Simulation summary

L12 Ni3Pt by TM -> DOS within ~0.2 eV of EF 1.380 states/eV per atom, Fermi-surface average of vF 2.751 10⁵ m/s, degree of spin polarisation around EF -68.81 %, largest single-site spin moment (m_max) 0.762 μB
FeRh5Ni2 (I4/mmm) by r²SCAN -> DOS within ~0.2 eV of EF 1.021 states/eV per atom, degree of spin polarisation around EF -17.39 %, largest single-site spin moment (m_max) 3.316 μB
In6Pd (P4/mmm) by DFT-LDA -> DOS within ~0.2 eV of EF 0.489 states/eV per atom
Cu4Ag3InCo2 (Amm2) by WC -> DOS within ~0.2 eV of EF 0.787 states/eV per atom, degree of spin polarisation around EF -56.15 %, largest single-site spin moment (m_max) 1.566 μB
In4Pt3Pd (Im-3m), uniaxial ε_[110] = +1.5%, ε⊥ = 0 by r²SCAN -> DOS within ~0.2 eV of EF 0.318 states/eV per atom, strain energy Es 2.599 meV/atom, tension-positive uniaxial stress 2.995 GPa
CoRuSc4 (I422), at a pressure of 2 GPa by r2SCAN+SOC -> DOS within ~0.2 eV of EF 0.917 states/eV per atom
SnCuNiPd (Pmmm), +1.2% shear deformation between [001] and [010] by DFT-LDA -> DOS within ~0.2 eV of EF 0.420 states/eV per atom, Fermi-surface average of vF 5.989 10⁵ m/s, strain energy Es 0.383 meV/atom, shearing stress 0.783 GPa
Co3AgCu2Au2 (R3m) by r²SCAN -> DOS within ~0.2 eV of EF 0.510 states/eV per atom, degree of spin polarisation around EF -46.13 %, largest single-site spin moment (m_max) 2.008 μB
Pt2Nb3Hf3 (Pmm2), uniaxial [010] strain of -4.5% by GGA-PBEsol -> DOS within ~0.2 eV of EF 0.634 states/eV per atom, strain energy Es 38.79 meV/atom, tension-positive uniaxial stress -16.07 GPa
IrGe (P6_3mc) by HSE -> DOS within ~0.2 eV of EF 0.343 states/eV per atom, Fermi-surface average of vF 7.843 10⁵ m/s, relative energy vs. the Pnma polymorph 655.3 meV/atom
BiBaF6 (C2/m), same cell size and shape as CaBiF6 by r2SCAN+D3(BJ) -> DOS within ~0.2 eV of EF 0.533 states/eV per atom
Ni3Co5Pt2 (P3m1) by r²SCAN -> DOS within ~0.2 eV of EF 0.946 states/eV per atom, degree of spin polarisation around EF -70.67 %, largest single-site spin moment (m_max) 2.044 μB
InNbS3 (P21/m), +1% biaxial strain in the (100) plane by r2SCAN+D3(BJ) -> DOS within ~0.2 eV of EF 0.202 states/eV per atom, strain energy Es 1.342 meV/atom, mean biaxial stress (tension positive) 1.184 GPa
SnRhSrBa (R3m) by LAK -> DOS within ~0.2 eV of EF 0.963 states/eV per atom, Fermi-surface average of vF 3.025 10⁵ m/s
CoIrNi2Cu2 (C2/m) by PBEsol+SOC -> DOS within ~0.2 eV of EF 1.207 states/eV per atom, largest single-site spin moment (m_max) 1.663 μB, largest magnitude of the atomic orbital moment μL 0.094 μB
Al4NiCoRu2 (P4mm), same cell size and shape as Ru2PtNiAl4 by DFT-LDA -> DOS within ~0.2 eV of EF 0.621 states/eV per atom
MoHfTi2C4 (C2/m), biaxially strained by +1.5% in the (001) plane by GGA-PBEsol -> DOS within ~0.2 eV of EF 0.333 states/eV per atom, strain energy Es 8.959 meV/atom, mean biaxial stress (tension positive) 8.891 GPa
Ag2NiY3 (P4/mmm) by M11-L -> DOS within ~0.2 eV of EF 0.783 states/eV per atom
TiMoSiC3 (P3m1) by LDA (VWN) -> DOS within ~0.2 eV of EF 0.455 states/eV per atom
NiHf3O (Cmcm) by GGA-PBEsol -> DOS within ~0.2 eV of EF 0.652 states/eV per atom
L12 Ru3Nb by vdW-DF3-opt1 -> DOS within ~0.2 eV of EF 1.139 states/eV per atom, Fermi-surface average of vF 4.749 10⁵ m/s
MnMgSi (P4/nmm) by OFR2 -> DOS within ~0.2 eV of EF 0.524 states/eV per atom, degree of spin polarisation around EF -23.70 %, largest single-site spin moment (m_max) 2.053 μB
Ti3SSe3Te2 (P3m1) by r2SCAN+D3(BJ) -> DOS within ~0.2 eV of EF 0.338 states/eV per atom
W (Im-3m), -1.5% uniaxial strain along [110], other dimensions held by HSE -> DOS within ~0.2 eV of EF 0.285 states/eV per atom, Fermi-surface average of vF 10.32 10⁵ m/s
Ni2LaMgSb2 (P-3m1) by HSE -> DOS within ~0.2 eV of EF 0.346 states/eV per atom
Cu3MoS4 (P-43m), same cell size and shape as MoCu3Se4 by r²SCAN -> DOS within ~0.2 eV of EF 0.506 states/eV per atom, degree of spin polarisation around EF 99.98 %, Voigt–Reuss–Hill shear modulus 15.16 GPa, Hill-averaged Young's modulus 38.69 GPa, elastic tensor component C11 46.05 GPa, elastic tensor component C12 20.12 GPa
Ag2PdY3 (P4/mmm), same cell size and shape as Y3PdZn2 by WC -> DOS within ~0.2 eV of EF 0.730 states/eV per atom
LuMg4La3 (P4/mmm), biaxially strained by +2.25% in the (001) plane by SCAN+rVV10 -> DOS within ~0.2 eV of EF 1.102 states/eV per atom
Ni4PtCoMn4 (P4/m), biaxially strained by +1% in the (001) plane by HSE (remark: not the ground state) -> DOS within ~0.2 eV of EF 0.350 states/eV per atom, degree of spin polarisation around EF -32.34 %, largest single-site spin moment (m_max) 3.919 μB
Co3DyB2 (P6/mmm) by PBEsol+SOC (remark: doubtful) -> DOS within ~0.2 eV of EF 1.366 states/eV per atom
Al3Ru (P6_3/mmc), biaxially strained by +1% in the (11-20) plane by DFT-LDA -> DOS within ~0.2 eV of EF 0.257 states/eV per atom
NiAs-type niobium monosulfide (P6_3/mmc) by GGA-PBEsol -> DOS within ~0.2 eV of EF 0.663 states/eV per atom, Fermi-surface average of vF 5.411 10⁵ m/s, Voigt–Reuss–Hill shear modulus 110.5 GPa, Hill-averaged Young's modulus 279.9 GPa, elastic tensor component C11 278.0 GPa, elastic tensor component C12 144.5 GPa